Calculated properties

[DFT-r2SCAN] Y2Cu(SO4)2(TeO3)2 [P-1], (010) surface, ending in O over O and Te: vertical relaxation of surface oxygen (negative towards the centre of the slab) = -0.17 Å
[r²SCAN+rVV10 with HSE06 band edges] rocksalt PbSe, Pb_Se center (remark: further charges may be stable): trap level Et − Ev (0/+4) = 0.28 eV, trap depth Ec − Et (0/+4) = 0.44 eV, trap level Et − Ev (-1/0) = 0.41 eV, trap depth Ec − Et (-1/0) = 0.31 eV, trap level Et − Ev (-2/-1) = 0.42 eV, trap depth Ec − Et (-2/-1) = 0.30 eV
[r²SCAN with HSE06 band edges] wurtzite GaN [P63mc], interstitial Ru: number of unpaired spins in charge state +3 = 1, number of unpaired spins in charge state +2 = 0.00, number of unpaired spins in charge state +1 = 1
[r²SCAN+rVV10] 1T-NbS₂, single Nb ↔ S site swap, charge: 0 (remark: ends as another defect, in which an exchanged atom lies far from the site that it was given): energy required to interchange two atoms on nearby lattice sites = 5.69 eV
[DFT-r2SCAN] LaPdIn₂ [#63], (010) surface, terminated by La over 2 In: vertical relaxation of surface lanthanum (negative towards the centre of the slab) = -0.22 Å
[r²SCAN with HSE06 band edges] PbUO₂(SeO₃)₂ [#26], Cl_O center, site 4c at 0.35 0.35 0.61, in the growth that favours it most: formation energy E_f of the defect with charge +1 for a Fermi level at the top of the valence band = -0.97 eV, formation energy E_f of the defect with charge 0 for a Fermi level at the top of the valence band = 1.57 eV, formation energy E_f of the defect with charge -1 for a Fermi level at the top of the valence band = 4.32 eV
[DFT-r2SCAN] HgZnS2 [Pmc21], (110) surface, ending in HgZnS2 over HgZnS2: vertical relaxation of surface zinc (negative towards the centre of the slab) = -0.61 Å, vertical relaxation of surface mercury (negative towards the centre of the slab) = -0.52 Å
[DFT-r2SCAN] Mg₂RhPt [#225], (110) surface, terminated by Mg₂RhPt over Mg₂RhPt: vacuum work function = 4.23 eV
[r²SCAN+rVV10 with HSE06 band edges] O1-NiO₂, V_Ni center (remark: further charges may be stable): zero-phonon energy for hole capture at a centre of charge -1 = 1.75 eV, reorganisation energy λ for hole capture by a centre of charge -1 = 0.15 eV, mean phonon energy of the q → q + 1 hole-capture transition with q = -1 = 49 meV, lower-bound estimate of the Huang–Rhys parameter S for hole trapping in charge state -1 = 3.0, classical nonradiative hole-trapping barrier (defect charge -1 before capture) = 4.33 eV, free-to-bound emission peak (radiative hole capture, initial q = -1) = 1.60 eV
[DD-RSH-CAM] double perovskite NaCa₂IO₆, Hᵢ center: trap level Et − Ev (-1/+1) = 5.07 eV, trap depth Ec − Et (-1/+1) = 2.02 eV
[r²SCAN+rVV10] Ti₃SbS₈ [#166]: layer thickness between outermost atomic planes = 2.82 Å, strain ε of the layer when freed from the bulk = 0.0 %, bulk interlayer spacing = 5.89 Å, closest interlayer contact distance = 3.64 Å
[r²SCAN with HSE06 band edges] huntite-type HoAl₃(BO₃)₄, B_Al center (remark: further charges may be stable; 4f levels left out): trap level Et − Ev (-2/0) = 6.01 eV, trap depth Ec − Et (-2/0) = 1.52 eV